formula; symmetry; functional; computed band gap Eg less the depth of the STH state [eV]
monoclinic Cs3ScICl5; C2/c, #15; derived from HSE06, and from the study of self-trapping (r²SCAN+rVV10, with the carrier's self-interaction removed); 2.29